reaction WCp2* + O* → W(Cp)* + cyclo[CH(O)CHCHCHCH]* on W(110); harmonic transition-state theory on r2SCAN+rVV10//rev-vdW-DF2 (remark: the same calculation in rev-vdW-DF2 missed its lab check on barriers; an adsorbate's ring lies on the surface, and has nearly left its metal; the saddle is only one stage's, and another may be higher; DFT didn't follow the whole path); log10 k_fwd (s⁻¹ per site, unit coverages) at 200 °C -14.6; log10 k_fwd (s⁻¹ per site, unit coverages) at 300 °C -9.9; log10 k_fwd (s⁻¹ per site, unit coverages) at 400 °C -6.5
amorphous In-Zn-O with In:Zn = 2:1, O atom (bonded to 3 In and 1 Zn; 2.73 Å from the defect) at an O vacancy holding two H (charge +2; as one H on metal and a hydroxyl; the missing O was bonded to 2 In and 2 Zn; nearest metals Zn at 2.2 Å, In at 2.2 Å, Zn at 2.3 Å, In at 2.6 Å and In at 2.9 Å); r²SCAN (remark: not checked against measurements; a learned potential made the glass; includes a lasting rearrangement of the glass; without the cell's charged background, about 0.2 eV higher per unit of positive charge; with the core hole its sign may differ); initial-state O 1s core-level binding energy shift relative to the O average in the defect-free film 0.37 eV; initial-state chemical shift of the O 1s XPS binding energy from the same atom's defect-free value -0.15 eV
H at an interstitial site in amorphous Ga-Zn oxide (Ga:Zn = 1:1 at. ratio), realization no. 2 of the 162-atom cell, electron chemical potential at the CBM, atomic reference ½H2; r²SCAN (remark: a learned potential made the glass; the activation energy is too high, to judge by measurements); combined formation (lowest) and long-range migration energy, E_f + Eb, in the +1 charge state 0.51 eV
antipolar orthorhombic (Pbca) Hf0.5Zr0.5O2 with Y on 6.25% of the cation sites and Ta on 6.25% of the cation sites, clamped to the polar phase's (001) plane at 0% biaxial strain, in its own lowest orientation, one quasi-random Hf14Zr14Y2Ta2O64 cell; r²SCAN (remark: not checked against measurements); ΔE relative to the polar Pca2_1 film -11.1 meV per formula unit
Si–Si bond cleavage by water in the Si cluster model SiF3-SiH2F in the aqueous phase, associative reaction in pure water with 3 more waters included explicitly; ωB97M-V/SMD//B3LYP-D4 (remark: this method missed its lab check); G_rel of the reactant complex (RC) at 25 °C, with the infinitely separated reactants set to zero 1.4 kJ mol⁻¹; Gibbs free energy of the first transition state (Si-O bond formation and H transfer) relative to the separated reactants at 25 °C 43.2 kJ mol⁻¹; relative Gibbs energy of the intermediate adduct (25 °C, separated reactants taken as zero) 2.1 kJ mol⁻¹; second transition-state free energy at 25 °C for silicon–silicon bond cleavage with 3 hydrogen transfers, referenced to infinitely separated reactants 79.7 kJ mol⁻¹; ΔG of the product complex vs. separated reactants (25 °C) -107.6 kJ mol⁻¹
pristine NiAl(110), ordered monolayer of the alkyne C10H18 (R-C≡CH → RCC* + ½ H2, R = octyl), packing density 4.33 molecules/nm², 1 per supercell; BEEF-vdW on rev-vdW-DF2 geometries (remark: this kind of calculation missed its lab check; such changes were mostly too negative); work function shift ΔΦ on coating -1.31 eV
H interstitial near the amorphous La2O3/amorphous HfO2 interface, host a-HfO2, depth from interface 1: 5.2 Å, bonded neighbors: 1 O at q = +1, 3 Hf at q = -1; HSE06 (remark: one site in one model; the H stays a proton, with its electrons on the stack's own atoms); net magnetic moment (spin only) in charge state 0 1 μB; nearest-neighbor distance of the H atom, to O, charge state 0 1.074 angstrom; partial charge of the hydrogen atom from intrinsic atomic orbitals, charge state 0 0.22 e; max. Hirshfeld spin per atom (Hf, q = 0) 0.35 μB
indium gallium zinc oxide (InGaZnO4) in P2/m, #10, pair made of an indium vacancy and magnesium at the zinc position, cation-ordered structure, In site coordinated by 6 O, average distance 2.19 Å, total magnetic moment 1 μB for q = -2 and 0 μB for q = -3; HISS (remark: the same atoms are lower as another defect; the pair isn't bound at some charges; this method missed its lab check); (-2/-3) defect level above the top of the valence band 2.13 eV; (-2/-3) defect level below the bottom of the conduction band 1.91 eV
Nb_5 cluster on the clean Ta-terminated θ-TaN(0001) surface, best structure from the search, no reaction with the substrate; PBEsol (remark: the same calculation in r2SCAN+rVV10 missed its lab check; the program warned about an electronic state); energy released per atom on forming the adsorbed cluster from free gas-phase atoms (positive if exothermic) 7.31 eV
SiH2I adsorbed on Si-terminated tetragonal WSi2(112) precovered with 4.8 CH3 per nm², supercell area of 1.24 nm²; rev-vdW-DF2 (remark: the surface itself rearranges); nearest surface W distance from adsorbate Si 2.48 angstrom; shortest adsorbate-surface Si-Si bond length 2.80 angstrom; nearest surface Si distance from adsorbate H 1.76 angstrom; longest Si-H bond length in the adsorbate 1.60 angstrom; internal Si-I bond length of the adsorbate 2.60 angstrom
HfO2 in Pca21, Sc on Hf's site next to Ti on Hf's site, charge 0, spin 1/2, about C1 symmetry, nucleus: O with 3 Hf at 2.02 to 2.20 Å, 2.59 Å from the atom with the most spin; r2SCAN on HSE06 geometries (remark: a lower, rearranged state exists; the electron may be partly the host's own; in a test radical the isotropic part was over 25% off the all-electron value); Fermi contact hyperfine coupling a_iso of ¹⁷O -16.2 MHz; electron–nuclear dipolar coupling constant T for ¹⁷O (A∥ = A_iso + 2T) -14.7 MHz
Si dangling bond (backed by three C) with added OH near the interface of SiO2 on the polar faces of 4H-SiC (model 2), 0.8 Å into the 4H-SiC from its (0001) silicon-face interface with SiO2 (interface 1); r²SCAN (remark: one site in one model; its depth differs with its charge; this method missed its lab check); O–H separation at charge state 0 0.963 angstrom; harmonic wavenumber of the O-H stretching vibration for charge state 0 3681 cm^-1; O-H stretching-mode wavenumber including anharmonicity, charge state 0 3448 cm^-1; harmonic O–deuterium stretch wavenumber, q = 0 2680 cm^-1; anharmonic O-deuterium stretching vibrational frequency in the 0 charge state 2556 cm^-1